compound, space group, method, G_Hill [GPa], Young's modulus (Voigt–Reuss–Hill average) [GPa], elastic stiffness c11 [GPa], elastic stiffness c12 [GPa], elastic stiffness c13 [GPa], elastic stiffness c33 [GPa]
Ba₃HgN₂O, "P4/mmm, #123", DFT-PBEsol, 31.94, 81.78, 92.48, 35.16, 37.38, 175.8